Task: estimate the band alignment (HSE06, as a correction to r2SCAN+rVV10) result for the (110) surface of chalcopyrite LiGaTe$_{2}$ (remark: about 0.4 eV less on a face of like energy).
Answer: HSE06 driving force for water oxidation at pH 7 0.65 eV

Q: What does band alignment (HSE06, as a correction to r2SCAN+rVV10) give for the (110) surface of Cu2HgSiSeS3 in Cm (remark: about 0.4 eV more on a face of like energy; a learned potential puts a cut that couldn't be used 0.12 J/m² lower)?
A: The HSE06 driving force for water oxidation at pH 7 is 0.28 eV.

Task: estimate the band alignment (HSE06, as a correction to r2SCAN+rVV10) result for the (110) surface of Rb2CdSnTe4 in I-42m (remark: about 2.1 eV more on a face of like energy).
Answer: HSE06 driving force for water oxidation at pH 7 -1.68 eV

Task: estimate the band alignment (HSE06, as a correction to r2SCAN+rVV10) result for the (100) surface of gamma-CuI (remark: about 0.4 eV less on a face of like energy).
Answer: HSE06 driving force for water oxidation at pH 7 0.72 eV and HSE06 limiting driving force for water splitting at pH 7 on the most stable surface 0.72 eV

Task: estimate the band alignment (HSE06, as a correction to r2SCAN+rVV10) result for the (001) surface of Ag2HgSiTe4 in I-42m (remark: about 0.5 eV more on a face of like energy).
Answer: HSE06 driving force for water oxidation at pH 7 -0.35 eV

Q: What does band alignment (HSE06, as a correction to r2SCAN+rVV10) give for the (013) surface of Nd$_{2}$S$_{3}$ in Pnma (remark: about 1.7 eV more on a face of like energy)?
A: The HSE06 driving force for water oxidation at pH 7 is -0.09 eV.